Simulation summary

Crystal  System  Functional  Remark  Ir 4f7/2 binding energy (referenced to the Fermi level, calibrated to one measured line) [eV]  Ir 4f7/2 core-level shift with respect to the substrate line [eV]  Initial-state term of ΔE_B(Ir 4f7/2) relative to the substrate line [eV]  Screening component of the substrate-referenced iridium 4f7/2 binding-energy shift [eV]
bare (111)-oriented iridium surface  surface Ir atom (bonded to H and 9 Ir, and to Si of the adsorbate; 0.2 Å above the adsorbate-free surface's top heavy atom; one of 2 alike) beside reacted SiH3 (split into SiH (on Ir) and 2 × H (on Ir)), 0.98 nm⁻² coverage  r2SCAN ΔSCF on r2SCAN+rVV10 geometries  its lab check passed, but had no case like this; other products may be lower  60.76  -0.05  -0.32  0.27